DFT results

## monoclinic HfLu₂SiO₇ in Cm, #8
RPBE results
mean atomic volume: 14.8 Å3/atom

## MgAgAs-type hafnium nickel tin
PET-OMat-S+D3(BJ) (machine-learned potential) results
remark: without LO-TO splitting
highest-frequency Γ mode without LO–TO splitting: 231 cm^-1

## monoclinic Sc₂B₃N₅ in C2, #5
DFT (LDA) results
remark: doubtful
hole effective mass (harmonic mean over directions): 1.010 m₀

## CrTaTe4 in P2/m
rev-vdW-DF2 results
⟨d_NN⟩ (Ta site, 6-fold coordination): 2.791 Å